According to HSE06+rVV10 on r²SCAN+rVV10 geometries, an isolated Rh atom on unsupported graphene with a divacancy whose rim has 4 C sites occupied by N (remark: the same calculation in r2SCAN+rVV10 missed its lab check) has an E$_b$ at the lowest-energy site, relative to the free atom (positive = bound) of 6.90 eV and an energy relative to an adatom on the pristine sheet at its deepest site of -5.63 eV.

According to r²SCAN, the Al_Ru-C_i pair in Ru (P6$_3$/mmc) (96-site supercell, 2.07 Å apart, sharing 2 host neighbours, C beside 5 Ru) (remark: not checked against measurements; the interaction reaches far, so further shells and periodic images may matter) has a binding energy (positive for attraction) of 0.099 eV.

According to r²SCAN+rVV10, single Na atom on freestanding 1H-phase MoSe$_2$ monolayer with two Se vacancies on opposite faces at nearest sites (remark: this method missed its lab check) has an E$_b$ at the lowest-energy site, relative to the free atom (positive = bound) of 2.25 eV, a penetration transition-state energy vs. free atom of 2.08 eV, an energy at the most stable site relative to bulk Na of -1.12 eV, an E$_{TS}$ for penetration vs. bulk Na of 3.21 eV, an energy relative to an adatom on the pristine sheet at its deepest site of -1.06 eV and a relative energy of the pass-through transition state (zero: adatom on pristine sheet) of 3.26 eV.

According to RPBE on r²SCAN+rVV10 geometries, one K atom on free-standing graphene with a four-atom hole (one C and its three neighbours) whose 6 rim atoms each carry one H (remark: the same calculation in r2SCAN+rVV10 missed its lab check) has an E$_b$ at the lowest-energy site, relative to the free atom (positive = bound) of 1.46 eV, a penetration transition-state energy vs. free atom of -0.01 eV, an energy relative to an adatom on the pristine sheet at its deepest site of -0.57 eV and a relative energy of the pass-through transition state (zero: adatom on pristine sheet) of 0.87 eV.

At the rev-vdW-DF2 on r²SCAN+rVV10 geometries level, single In atom on a pristine 2D GaS sheet, one monolayer thick and freestanding (remark: the same calculation in r2SCAN+rVV10 missed its lab check) shows an E$_b$ at the lowest-energy site, relative to the free atom (positive = bound) of 0.93 eV and a penetration transition-state energy vs. free atom of 2.37 eV.

According to rev-vdW-DF2 on r²SCAN+rVV10 geometries, one Na atom on unsupported monolayer h-BN with one missing B atom (remark: the same calculation in r2SCAN+rVV10 missed its lab check) has an E$_b$ at the lowest-energy site, relative to the free atom (positive = bound) of 4.09 eV, a penetration transition-state energy vs. free atom of -1.08 eV, an energy relative to an adatom on the pristine sheet at its deepest site of -3.94 eV and a relative energy of the pass-through transition state (zero: adatom on pristine sheet) of -0.92 eV.

At the HSE06+rVV10 on r²SCAN+rVV10 geometries level, one K atom on free-standing monolayer 1T-TiS2 with one S vacancy in the upper face (remark: the same calculation in r2SCAN+rVV10 missed its lab check) shows an E$_b$ at the lowest-energy site, relative to the free atom (positive = bound) of 3.36 eV, a penetration transition-state energy vs. free atom of 1.37 eV, an energy relative to an adatom on the pristine sheet at its deepest site of -0.19 eV and a relative energy of the pass-through transition state (zero: adatom on pristine sheet) of 4.54 eV.

According to r²SCAN+rVV10, single Cr atom on freestanding graphene containing a C monovacancy at 4% biaxial tension (remark: this method missed its lab check) has an E$_b$ at the lowest-energy site, relative to the free atom (positive = bound) of 6.81 eV, a penetration transition-state energy vs. free atom of -5.07 eV, an energy at the most stable site relative to bulk Cr of -3.06 eV, an E$_{TS}$ for penetration vs. bulk Cr of -1.33 eV, an energy relative to an adatom on the pristine sheet at its deepest site of -6.21 eV and a relative energy of the pass-through transition state (zero: adatom on pristine sheet) of -4.47 eV.

According to HSE06+rVV10 on r²SCAN+rVV10 geometries, Ta adatom on free-standing 1H-WSe$_2$ monolayer with a WSe_6 vacancy, one W removed with all six nearest Se (remark: the same calculation in r2SCAN+rVV10 missed its lab check; the empty opening is metastable) has an E$_b$ at the lowest-energy site, relative to the free atom (positive = bound) of 9.27 eV and an energy relative to an adatom on the pristine sheet at its deepest site of -7.42 eV.

At the rev-vdW-DF2 on r²SCAN+rVV10 geometries level, single Y atom on suspended single-layer 1T-PtSe$_2$ with one V_Se in the top face (remark: the same calculation in r2SCAN+rVV10 missed its lab check; a lower state that displaces an atom of the sheet isn't counted) shows an E$_b$ at the lowest-energy site, relative to the free atom (positive = bound) of 6.30 eV and an energy relative to an adatom on the pristine sheet at its deepest site of -2.03 eV.

According to r²SCAN+rVV10, single Sc adatom on a free-standing h-BN monolayer containing a divacancy (remark: this method missed its lab check) has an E$_b$ at the lowest-energy site, relative to the free atom (positive = bound) of 8.56 eV, a penetration transition-state energy vs. free atom of -7.65 eV, an energy at the most stable site relative to bulk Sc of -4.36 eV, an E$_{TS}$ for penetration vs. bulk Sc of -3.45 eV, an energy relative to an adatom on the pristine sheet at its deepest site of -7.91 eV and a relative energy of the pass-through transition state (zero: adatom on pristine sheet) of -7.00 eV.

According to RPBE on r²SCAN+rVV10 geometries, one Ru atom on defect-free freestanding single-layer 1T-SnS$_2$ (remark: the same calculation in r2SCAN+rVV10 missed its lab check; may not be converged) has an E$_b$ at the lowest-energy site, relative to the free atom (positive = bound) of 4.44 eV and a penetration transition-state energy vs. free atom of -2.50 eV.

At the PBEsol on rescaled r²SCAN geometries level, the Ti–Ti solute pair (both atoms on Ir lattice sites) in Ir (Fm$\bar{3}$m) (108-site supercell, 3.81 Å apart, on lattice sites 3.85 Å apart, sharing 4 host neighbours) (remark: the same calculation in r2SCAN missed its lab check on indium's pairs in Cu and Ag; the interaction reaches far, so further shells and periodic images may matter) shows a binding energy (positive for attraction) of -0.065 eV.

At the r²SCAN+rVV10 level, one Mo atom on free-standing pristine monolayer 1H-WSe2 (remark: this method missed its lab check; a lower state that displaces an atom of the sheet isn't counted) shows an E$_b$ at the lowest-energy site, relative to the free atom (positive = bound) of 0.87 eV and an energy at the most stable site relative to bulk Mo of 5.12 eV.

According to HSE06+rVV10 on r²SCAN+rVV10 geometries, one Pd atom on defect-free freestanding single-layer 1T-HfS$_2$ (remark: the same calculation in r2SCAN+rVV10 missed its lab check) has an E$_b$ at the lowest-energy site, relative to the free atom (positive = bound) of 3.26 eV.

At the r²SCAN+rVV10 level, one In atom on free-standing graphene with a divacancy whose 4 rim atoms are each terminated by one H (remark: this method missed its lab check) shows an E$_b$ at the lowest-energy site, relative to the free atom (positive = bound) of 1.09 eV, a penetration transition-state energy vs. free atom of 2.29 eV, an energy at the most stable site relative to bulk In of 1.56 eV, an E$_{TS}$ for penetration vs. bulk In of 4.93 eV, an energy relative to an adatom on the pristine sheet at its deepest site of -0.15 eV and a relative energy of the pass-through transition state (zero: adatom on pristine sheet) of 3.23 eV.